| compound | space group | case | functional | remark | result |
|---|---|---|---|---|---|
| CH2OH_ads → CHOH_ads + H_ads on aluminum-terminated NiAl(100) | - | - | harmonic transition-state theory on RPBE//rev-vdW-DF2 | - | log10 of the forward rate constant in s⁻¹ at 200 °C -0.3; log10 of the forward rate constant in s⁻¹ at 300 °C 2.1; log10 of the forward rate constant in s⁻¹ at 400 °C 3.8; 300 °C reverse rate constant per site at unit coverages, log10(k/s⁻¹) 4.3 |
| a Si dangling bond (backed by three O) near the interface of SiO2 on Si0.75Ge0.25(110) strained to Si | - | 4.3 Å into the amorphous SiO2 from interface 2, total charge 0, reaction: Si• + HCl → Si-Cl + H | DFT-HSE06 | one path at one site in one model; an end point may not be fully relaxed; not checked against measurements | initial-state energy relative to the isolated neutral dangling bond and gas-phase HCl 0.82 eV; relative energy of the final state (zero: separated neutral dangling bond and HCl gas molecule) -0.04 eV; ΔE_rxn (separated reactants → separated products) -0.12 eV |
| wurtzite gallium nitride | P63mc, No. 186 | (Fe_Ga + Ca_Ga) complex, in its lowest form at each charge | DFT-r2SCAN | not checked against measurements | relaxation volume ΔV_rel of the 0 charge state 10.1 Å³; dE_f/dε for biaxial strain in the (001) plane, tension positive, q = 0 -236 meV/%; minimum ∂E_form/∂ε over orientations, uniaxial tension along [100] with lateral relaxation, charge state 0 -89 meV/%; dE_f/dε for uniaxial stress ∥ [100] (ε > 0 in tension, q = 0, max. over orientations) -75 meV/% |
| a-InGaZnO (In:Ga:Zn = 2:1:2) | - | nearest metal to an H on metal at an O vacancy holding one H (charge +1) | LAK on r2SCAN geometries | such values missed their lab check; a learned potential made the glass; some sites include a lasting rearrangement of the glass | magnitude of the ⁶⁷Zn quadrupole coupling constant C_Q, averaged over 8 sites where the metal is Zn 21.7 MHz; minimum magnitude of the ⁶⁷Zn quadrupolar coupling constant C_Q over 8 sites where that atom is Zn 16.3 MHz; ⁶⁷Zn C_Q magnitude (max of 8 Zn sites) 28.4 MHz; variability (1 SD) in the magnitude of the ⁶⁷Zn QCC (C_Q) across 8 Zn-occupied sites 4.4 MHz; site-averaged magnitude of the ⁷¹Ga NMR quadrupolar coupling C_Q (9 such Ga sites) 15.3 MHz; magnitude of the weakest ⁷¹Ga NMR quadrupolar coupling C_Q among 9 such Ga sites 6.8 MHz |
| a-InGaZnO (In:Ga:Zn = 1:3:6) | - | O atom (bonded to 2 Ga and 1 Zn at 1.83 to 1.94 Å), defect-free, quenched sample 7 | DFT-r2SCAN | such values missed their lab check; a learned potential made the glass | ¹⁷O quadrupolar coupling constant C_Q 5.67 MHz; quadrupole asymmetry parameter η 0.30 |
| Ir on IrSi(011) (b < a < c), Si-terminated and precovered with 10.2 P adatoms/nm² | - | 1.57 nm² cell | rev-vdW-DF2 | the surface itself rearranges; the layer rearranges into a higher form than its reference, and a lower one may exist; an adsorbed state may be short-lived | q_Bader(ads) -0.34 e; Δφ on adsorption 0.13 eV; highest harmonic vibrational frequency of the adsorbate 173 1/cm |
| diamond-cubic Ge | Fd-3m | Hg on Ge's site, at the measured lattice, charge -1, spin 1/2, about Cs symmetry, nucleus: Ge with 3 Ge at 2.42 to 2.44 Å and 1 Hg at 2.59 Å, with the most spin | r2SCAN on HSE06 geometries | probably depends on the cell's size; sensitive to the k-mesh; the isotropic part lacks core polarization | ⁷³Ge Fermi contact hyperfine interaction -33.6 MHz; ⁷³Ge anisotropic hf coupling A_aniso (A∥ = A_iso + 2A_aniso) -10.8 MHz |
| gaseous SeMe(NCO) | - | name: (isocyanato)(methyl)selenium | binary-encounter-Bethe (BEB) theory on Hartree-Fock orbitals with an ωB97M-V threshold | this method missed its lab check | peak electron-impact total ionization cross section (TICS) 10.7 Å² |
| amorphous In-Ga-O with In:Ga = 2:1 | - | Ga atom (bonded to 4 O; 3.25 Å from the defect) at an O vacancy holding two H (charge +2; as one H on metal and a hydroxyl; the missing O was bonded to 2 In and 2 Ga; nearest metals Ga at 1.8 Å, Ga at 1.9 Å, In at 2.7 Å, In at 3.2 Å and Ga at 3.5 Å) | DFT-r2SCAN | not checked against measurements; a learned potential made the glass; includes a lasting rearrangement of the glass; without the cell's charged background, about 0.2 eV higher per unit of positive charge; with the core hole its sign may differ | initial-state Ga 1s binding energy relative to the average for gallium in the defect-free film -0.08 eV; Ga 1s binding energy shift without final-state effects, relative to the same atom in the absence of the defect 0.01 eV |
| dissociation of adsorbed Ni(PF3) into adsorbed Ni and adsorbed PF3 on the Al-terminated Ni2Al3(10-11) surface | - | - | harmonic transition-state theory on RPBE//rev-vdW-DF2 | an adsorbate has partly split; the barrier may be too low, as DFT didn't follow the whole path; an earlier saddle may be higher | 300 °C reverse rate constant per site at unit coverages, log10(k/s⁻¹) 4.2 |
| the reaction SiH3Br* → SiH3* + Br* on Si-terminated HfSi(210) (axes b < c < a) | - | - | optB88-vdW//rev-vdW-DF2 | not checked against measurements | energy change of the surface reaction, each species adsorbed on its own -0.39 eV |
| β-Si3N4(0001) surface terminated with 6.0 F and 6.0 NH per nm² | - | etch step (*N)2SiF2 + Cl(g) → (*N)SiClF2 + *N• (Cl• breaking the Si-N back bond, from the Si side; once the site has reacted with 1 HF; the site also has a dative bond to *NH2), 1.50 nm² cell | HSE06-D3(BJ)//r2SCAN+rVV10 with a ωB97M-V cluster correction | r2SCAN+rVV10 missed its lab check on barriers; any barrier to the etchant's arrival is left out; other bonds change too; semilocal DFT tends to lower or remove radicals' barriers; the saddle covers only a later part of the step; the saddle covers only part of the step; the saddle may be that of another motion | Eb,rev 0.57 eV |